Simulation summary

atomic H adsorbed on Si-terminated CoSi2(111) precovered with 2.7 Me-amd per nm², 1.49 nm² cell, Me-amd: N,N'-dimethylacetamidinate
functional: optB88-vdW//rev-vdW-DF2
remark: the same calculation in rev-vdW-DF2 missed its lab check on clean surfaces; the layer rearranges into a lower form than its reference; the clean surface's cell may differ in width
ΔΔE_ads vs. clean surface (positive = weaker binding): 0.05 eV

HCOO adsorbed on a (110) molybdenum surface already carrying 2.3 ethylcyclopentadienyl ligands per square nanometer, slab area 1.75 × 10⁻¹⁴ cm² per cell
functional: optB88-vdW//rev-vdW-DF2
remark: the same calculation in rev-vdW-DF2 missed its lab check on clean surfaces; the clean surface's cell may differ in width
ΔΔE_ads vs. clean surface (positive = weaker binding): 0.04 eV

TaCl5 adsorbed on Si-terminated TaSi2(10-12) precovered with 11.8 Si per nm², 1.53 nm² cell
functional: RPBE//rev-vdW-DF2
remark: the same calculation in rev-vdW-DF2 missed its lab check on clean surfaces; a ligand has nearly left the adsorbed molecule; the clean surface was searched harder than the layer
ΔΔE_ads vs. clean surface (positive = weaker binding): 0.05 eV

RhCl adsorbed on silicon-terminated RhSi(011) with the MnP structure (lattice axes b < a < c) and a precoverage of 7.6 Cl per nm², slab area 1.58 × 10⁻¹⁴ cm² per cell
functional: RPBE//rev-vdW-DF2
remark: the same calculation in rev-vdW-DF2 missed its lab check on clean surfaces; the surface itself rearranges; the layer rearranges into a higher form than its reference, and a lower one may exist; an adsorbed state may be short-lived
ΔΔE_ads vs. clean surface (positive = weaker binding): 1.46 eV

CHOH adsorbed on Ru(0001) precovered with 3.1 Me-amd per nm², 1.59 nm² cell, Me-amd: N,N'-dimethylacetamidinate
functional: rev-vdW-DF2
remark: this method missed its lab check on clean surfaces; an adsorbed state may be short-lived; the clean surface's cell may differ in width
ΔΔE_ads vs. clean surface (positive = weaker binding): 0.30 eV

SiH4 adsorbed on Ni/Si-terminated NiSi(111) precovered with 6.9 Cl per nm², 1.16 nm² cell
functional: RPBE//rev-vdW-DF2
remark: the same calculation in rev-vdW-DF2 missed its lab check on clean surfaces; it binds differently on the clean surface
ΔΔE_ads vs. clean surface (positive = weaker binding): 0.39 eV

CH3CH(CH3)OH* on Rh(111) at an acac precoverage of 1.9 nm⁻², 1.57 nm² cell, acac: acetylacetonate
functional: rev-vdW-DF2
remark: this method missed its lab check on clean surfaces; the clean surface's cell may differ in width
ΔΔE_ads vs. clean surface (positive = weaker binding): -0.28 eV

SiHI2 adsorbed on Si-terminated IrSi(011) (axes b < a < c) precovered with 2.5 CH2CHCH2 per nm², slab area 1.57 × 10⁻¹⁴ cm² per cell
functional: r2SCAN+rVV10//rev-vdW-DF2
remark: the same calculation in rev-vdW-DF2 missed its lab check on clean surfaces; the layer rearranges into a higher form than its reference, and a lower one may exist; an adsorbed state may be short-lived
ΔΔE_ads vs. clean surface (positive = weaker binding): 0.69 eV

SiH3CH3 adsorbed on Si-terminated NbSi2(10-12) precovered with 7.8 CH3O per nm², 1.53 nm² cell
functional: r2SCAN+rVV10//rev-vdW-DF2
remark: the same calculation in rev-vdW-DF2 missed its lab check on clean surfaces; the surface itself rearranges; an adsorbed state may be short-lived; it binds differently on the clean surface
ΔΔE_ads vs. clean surface (positive = weaker binding): 0.65 eV

Ti(N(CH3)2)2Cl2 adsorbed on Al-terminated Al3Ti(110) precovered with 7.1 CH3 per nm², slab area 1.4 × 10⁻¹⁴ cm² per cell
functional: RPBE//rev-vdW-DF2
remark: the same calculation in rev-vdW-DF2 missed its lab check on clean surfaces; an adsorbed state may be short-lived; the layer has a lower arrangement that the search missed; the layer is metastable; it binds differently on the clean surface
ΔΔE_ads vs. clean surface (positive = weaker binding): 0.37 eV

N adatom on Ir(111) precovered with 1.9 hexafluoroacetylacetonate per nm², 1.61 nm² cell, hfac: hexafluoroacetylacetonate
functional: r2SCAN+rVV10//rev-vdW-DF2
remark: the same calculation in rev-vdW-DF2 missed its lab check on clean surfaces; the clean surface's cell may differ in width
ΔΔE_ads vs. clean surface (positive = weaker binding): 0.09 eV

SiH4 adsorbate on the silicon-terminated (110) face of Mo3Si already covered by 17.7 additional silicon atoms per square nanometer, slab area 1.35 × 10⁻¹⁴ cm² per cell
functional: RPBE//rev-vdW-DF2
remark: the same calculation in rev-vdW-DF2 missed its lab check on clean surfaces; the search may have missed a lower arrangement of the layer; it binds differently on the clean surface
ΔΔE_ads vs. clean surface (positive = weaker binding): 1.01 eV

SiH3N(CH3)2 adsorbed on the Co/Si-terminated (100) surface of CoSi precovered with 0.6 iPr-dad per nm², 1.56 nm² cell, iPr-dad: 1,4-diisopropyl-1,4-diazabutadiene
functional: optB88-vdW//rev-vdW-DF2
remark: the same calculation in rev-vdW-DF2 missed its lab check on clean surfaces; it may split as it lands; an adsorbed state may be short-lived; the clean surface's cell may differ in width
ΔΔE_ads vs. clean surface (positive = weaker binding): 0.02 eV

MoF6 on the Si-terminated tetragonal MoSi2(112) surface at an initial F coverage of 14.5 atoms/nm², slab area 1.24 × 10⁻¹⁴ cm² per cell
functional: rev-vdW-DF2
remark: this method missed its lab check on clean surfaces; the surface itself rearranges; the layer rearranges into a lower form than its reference; it may split as it lands; a ligand has nearly left the adsorbed molecule; the layer has a lower arrangement that the search missed; may include a further rebuilding of the surface
ΔΔE_ads vs. clean surface (positive = weaker binding): 1.93 eV

AlH(CH3)2 on Al/Ni-terminated NiAl(110) with 3.0 Me-amd nm⁻² preadsorbed, 1.64 nm² cell, Me-amd: N,N'-dimethylacetamidinate
functional: optB88-vdW//rev-vdW-DF2
remark: the same calculation in rev-vdW-DF2 missed its lab check on clean surfaces; the clean surface's cell may differ in width
ΔΔE_ads vs. clean surface (positive = weaker binding): 0.82 eV

Sc(Me-amd)Cp2 adsorbed on Al/Sc-terminated Al3Sc(111) precovered with 3.4 C2H5 per nm², 2.03 nm² cell, Me-amd: N,N'-dimethylacetamidinate
functional: rev-vdW-DF2
remark: this method missed its lab check on clean surfaces; it binds differently on the clean surface
ΔΔE_ads vs. clean surface (positive = weaker binding): 0.44 eV